First-principles data

Compound & System & Theory & Remark & Result \\
\hline
freestanding (101)-oriented HfO$_2$ thin film 8 cation layers thick, cut from the ferroelectric orthorhombic Pca2_1 phase & polar axis ∥ c, biaxial strain ε = +1.5%, 1 × (OH⁻ on the +P face, H⁺ on the −P face) added per 37 Å² surface cell & HSE06 on r2SCAN+rVV10 geometries & not checked against measurements; sensitive to the arrangement of H; the k-mesh can miss a band edge & electron affinity χ of the positively poled surface, referenced to the bulk conduction band minimum 2.46 eV; E$_{vac}$ − E$_{CBM}$(bulk) at the negative polar face 0.62 eV \\
freestanding (001)-oriented ZrO$_2$ thin film 6 cation layers thick, cut from the ferroelectric orthorhombic Pca2_1 phase & polar axis ∥ c, biaxial strain ε = +1.5%, 1 × (OH⁻ on the +P face, H⁺ on the −P face) added per 27 Å² surface cell & HSE06 on r2SCAN+rVV10 geometries & not checked against measurements; sensitive to the arrangement of H; the k-mesh can miss a band edge & electron affinity χ of the positively poled surface, referenced to the bulk conduction band minimum 2.03 eV; E$_{vac}$ − E$_{CBM}$(bulk) at the negative polar face 1.77 eV \\
a free-standing (100) film of 6 cation layers cut from body-centred tetragonal (P42/mnm) GaN & indexed on a 5.5 × 5.5 × 3.2 Å cell, 2×1 cell, with 2 H2O taken up on each face per 35 Å² cell & one-shot HSE06 on r2SCAN+rVV10 orbitals and geometries & not checked against measurements; sensitive to the arrangement of H; the k-mesh can miss a band edge & average bulk-based EA of the two surfaces 2.02 eV \\
free-standing wz-ZnO(11$\bar{2}$0) (bulk space group P6_3mc, thickness of 10 cation layers) & each surface carrying 1 added HCl per 29 Å² & r2SCAN+rVV10 & not checked against measurements; sensitive to the arrangement of H; the k-mesh can miss a band edge & average bulk-based EA of the two surfaces 5.97 eV \\